Crystal, Case, Functional, Remark, "Segregation energy to the free surface, referenced to a substitutional solute in bulk W, most favourable site on either fracture surface (negative favours segregation) [eV]"
F segregant at the Σ3 (112)[1-10] STGB in bcc W, solute concentration at the boundary of 1 atom/0.74 nm², r2SCAN, not checked against measurements, -7.18